Simulation summary

Task: estimate the MACE-MPA-0 (machine-learned potential) result for lithium indate (LiInO2) (I-42d).
Answer: single-crystal elastic constant C44 43.21 GPa, highest Gamma-point phonon wavenumber of the calculated cell 564.6 cm-1 and Poisson's ratio νH in the Hill approximation 0.329